First-principles data

With r²SCAN, we obtain for Al on Si's site next to interstitial C in diamond cubic Si in Fd-3m (charge -1, Cs symmetry, atom: the defect's C, with 3 Si as neighbours) an on-site force constant along the stiffest axis (all other atoms fixed) of 44.9 eV/Å², an intermediate principal value of the onsite force-constant tensor Φ$_{ii}$ (all other atoms clamped) of 20.5 eV/Å² and a self-force constant along the softest principal axis with the rest of the lattice frozen of 1.53 eV/Å².
Calculations on interstitial F in wurtzite ZnO in P63mc (charge -1, no free-carrier scattering, 1e20 defects/cm³, averaged over directions) with PBEsol (partly with r²SCAN force constants) + T-matrix and Boltzmann transport (remark: the same calculation in r2SCAN missed its lab check on dopants that give free carriers; the defect's scattering is probably a little low) yield a κ$_L$ (300 K, massless defect, IFC perturbation only) of 36.9 W m-1 K-1.
With r²SCAN on r²SCAN+rVV10 geometries, we obtain for the reaction Si-O + H2 → Si-H + H-O of one molecule with one Si-O bond in amorphous silicon oxycarbide with 9% C and no H (modelled as Si42C10O64) (at one 1.63 Å bond picked as typical, with the attacked Si bonded to 4 O, and the leaving O to 2 Si at an angle of 134° to the bond) (remark: the same calculation in r2SCAN+rVV10 missed its lab check on reaction energies; the glass is a bond-switching model) an energy change on reaction, starting from the free gas and the gas-free glass (negative when favoured) of 1.76 eV.
Calculations on O interstitial in 1:4:1 (In:Ga:Zn) amorphous In-Ga-Zn oxide (at a site where it rests at charge 0 as a peroxide ion, with O bonded to Ga at 1.84 Å, Zn at 2.04 Å, and O bonded to In at 2.22 Å, Ga at 2.28 Å) with HSE06 (relaxed in HSE06) (remark: a learned potential made the glass; not checked against measurements, and a related check on crystals missed; one site in one model; includes a lasting rearrangement of the glass) yield a (0/2−) charge transition level above the VBM of 1.22 eV.
Calculations on the elementary step H$_2$* → 2H* on Mo(110) in the presence of 2.7 N(CH$_3$)$_2$* per nm² (supercell area of 1.12 nm²) with r²SCAN+rVV10//rev-vdW-DF2 (remark: the same calculation in rev-vdW-DF2 missed its lab check on clean surfaces' barriers; an adsorbed state may be short-lived; the top lies below the separated reactants or products) yield an activation energy (E$_a$) relative to the adsorbed reactant state of -0.02 eV.
With r²SCAN+rVV10, we obtain for HfCl$_4$ on bare beta-Si$_3$N$_4$(0001) (not dissociated, surface concentration 0.67E14 cm-2) (remark: partly dissociated, with a bond stretched by over 18%; the surface is metastable, as it has a lower form) a surface deformation energy of 3.24 eV, an energy cost of distorting the adsorbate from its free geometry to its adsorbed geometry of 5.23 eV, an interaction energy between the deformed adsorbate and the deformed surface of -14.28 eV, an adsorption energy contribution from nonlocal vdW correlation of -0.67 eV, a change in vibrational zero-point energy (ZPE) due to adsorption of 0.07 eV and a highest adsorbate harmonic frequency of 541 1/cm.
With RPBE//rev-vdW-DF2, we obtain for the reaction SiH3CH3* → CH3* + SiH3* on Si-terminated TaSi2(10-12) (remark: only an estimate, as no saddle converged; a reactant or product has no intact minimum; further bonds break past the saddle) an E$_a$,app (from the gas-phase reactant) of 1.11 eV.
With RPBE+D4, we obtain for diffusion of the Co self-interstitial along the coincidence interface of B20 CoSi(001) with two sheets of graphene (graphene strained by 0.8% and -3% to fit a 4:15 surface-cell match at 15° rotation) (remark: the same calculation in r2SCAN missed its lab check; an idealized interface; its dispersion energy is unsure; not relaxed in its magnetic state; a lower path may exist; the interface was relaxed in a higher electronic state) a migration barrier along [010] of 0.60 eV, a minimum migration barrier over directions, relative to the bulk value of -0.72 eV and a migration barrier in the easiest direction minus the bulk's, plus the segregation energy of -5.08 eV.
Calculations on the H$_2$O adsorbate on a Ni/Si-terminated NiSi(010) slab (bulk axes b < a < c) with RPBE//rev-vdW-DF2 (remark: the same calculation in rev-vdW-DF2 missed its lab check) yield an adsorption energy E$_{ads}$ (negative = bound) of -0.15 eV.
Calculations on the reaction Ru(tmm)(CO)3 → Ru(tmm)(CO)2* + CO (Ru(tmm)(CO)3 = tricarbonyl(trimethylenemethane)ruthenium) at a full inhibitor layer of butylphosphonic acid (bound by BuPO3H2 + OH* → PC4H10O3* + H2O; 0.7 per nm²) on methylated amorphous SiO$_2$ with 2.8 × 10¹⁴ Si-CH$_3$/cm² and 1.4 × 10¹⁴ OH/cm² (SiOCH model) (1.45 nm² periodic slab, gas held at 10 Pa) with transition-state theory on rev-vdW-DF2//r²SCAN+rVV10 (remark: not checked against measurements; one patch of a glass that a learned potential made; the slab may have a lower form; with estimated vibrations) yield an Arrhenius activation energy of the reaction from the adsorbed state at 250 °C of 1.88 eV, a log10 of the rate constant from the adsorbed state in s⁻¹ at 250 °C of -5.1, a decadic logarithm of the reverse reaction rate constant, k in s⁻¹, at 250 °C of 11.9, an E$_a$ for desorption of the gaseous product (Arrhenius, 250 °C) of 0.13 eV, a lg(k$_{des}$/s⁻¹) for gaseous product desorption, T = 250 °C of 12.8 and a log10 of the reactive sticking coefficient at 250 °C of -18.8.
With scalar-relativistic ωB97M-V, we obtain for an isolated neutral Al–I atom pair (state: lowest found, energy reference: free atoms) (remark: not checked against measurements) a pair interaction energy at an interatomic distance of 2 Å of -1.385 eV and a pair interaction energy at an interatomic distance of 2.2 Å of -3.190 eV.
Calculations on the Ru(C2H5)Cl3* + H* -> RuCl3* + C2H6* step on the Al-terminated RuAl(100) slab with RPBE//rev-vdW-DF2 (remark: this method puts whole depositions too far uphill; a bond is so stretched that an adsorbate may be little more than its pieces) yield a Δ$_r$E for separately adsorbed species of -0.14 eV.
With HSE06 on r²SCAN+rVV10 geometries, we obtain for Ti-doped monoclinic Hf$_{0.5}$Zr$_{0.5}$O$_2$ (P21/c) with 6.25% of cation sites substituted (+1% biaxial strain relative to the polar phase's (111) plane, lowest-energy orientation for this phase, one Hf$_{15}$Zr$_{15}$Ti$_2$O$_{64}$ SQS cell) (remark: not checked against measurements) a theoretical band gap (counting any defect levels) of 4.9 eV.
With r²SCAN, we obtain for Cl in an interstitial position in titanium mononitride in Fm-3m, no. 225 (ground-state site, kick-out geometry with Cl on the N site, Cl neighbors: 6 Ti and 6 N, matrix N shifted off-lattice) (remark: rough, from a coarse k-mesh) a trace of the relaxation volume tensor of 23.0 Å³.
Calculations on an H atom (of a hydroxyl; nearest O at 0.974 and 2.00 Å; its O has Zn at 1.96 Å (which has 5 O), Zn at 2.11 Å (5 O), In at 2.26 Å (5 O)) at interstitial H (charge +1; as a hydroxyl; nearest metals Zn at 2.3 Å, Zn at 2.4 Å, In at 2.5 Å, Ga at 2.7 Å and Ga at 3.4 Å) in InGaZnO$_4$ (amorphous, low density, 5.53 g/cm³) with LAK on r²SCAN geometries (remark: such values missed their lab check, which had only other elements; a learned potential made the glass) yield a ²H NMR quadrupolar coupling parameter C_Q of 0.271 MHz and an EFG asymmetry parameter η of 0.03.
With r²SCAN+rVV10, we obtain for the reaction Hf-O + CH3OH → Hf-OCH3 + H-O of one molecule with one Hf-O bond in a-HfO$_2$ (for one 2.17 Å Hf–O linkage taken as typical, its attacked Hf having 7 bonds to O and its outgoing O bridging 4 Hf at 101°, 106° and 130° to the linkage) (remark: a learned potential made the glass; the attacked bond doesn't fully break; a higher saddle may lie on the way) a theoretical Γ-point band gap of the cell at the transition state of 4.38 eV.